We ran LDA on a neutral germanium vacancy (V_Ge) in a sheet of AlGeTe3 (40-atom supercell, referenced to the pure elements) (remark: doubtful: it includes the strain energy of another functional's geometry) and found that its ΔE_f is 2.37 eV. When a substitutional mercury impurity at the aluminum site (Hg_Al) (next to 7 Al and 5 W) in W2MoAl8 (C2/m) (1/24 substitution) is calculated with optPBE-vdW (remark: doubtful: the average over energy may be far from the value at the Fermi level itself, and can even change the other way), the electronic density of states near the Fermi level (within about 0.4 eV) is 0.234 states/eV per atom. When Mg3Pd2Ag3 (P-62m) is calculated with MS-B86bl, the electronic density of states near the Fermi level (within about 0.4 eV) is 0.318 states/eV per atom. We ran r2SCAN on Ge substituting for Ga in Mn3Ga (P21/m) (1 in 8) (remark: doubtful: the cell isn't fully relaxed) and found that its electronic density of states near the Fermi level (within about 0.4 eV) is 0.766 states/eV per atom, its spin polarization near E_F is 1.97 %, its net μ_spin per cell is 0.482 μB and its maximum atom-resolved spin moment is 3.730 μB. We ran MACE-MPA-0 (machine-learned potential) on TaNb2VN4(11-20) (P3m1) (film thickness 5.8 Å) and found that its surface energy σ is 2.14 J m⁻². We ran BLYP on U2N2Te (I4/mmm) (remark: doubtful: it includes the strain energy of another functional's geometry) and found that its ΔH_f is -1.38 eV per atom. When As substituting for N (next to 3 Ga and 1 Mg) in MgGa2SnN4 (Pm) (1 in 16) is calculated with HSE06, the a is 5.402 angstrom, the lattice constant b is 3.348 angstrom, the c lattice constant is 5.811 angstrom, the doped-site bond distance d_avg, averaged over the 4 nearest neighbours is 2.377 angstrom and the change in average atomic volume is 4.482 %. We ran PBEsol on the (110) surface of Sc2InAlN4 (P4mm) (6.7 Å film) and found that its EA is 2.85 eV.